Computed values

Within HSE06, CaSnTeO6 in P312 (+3% uniaxial strain along [1-100], other dimensions held) is found to have a CBM effective mass of 0.40 m_0.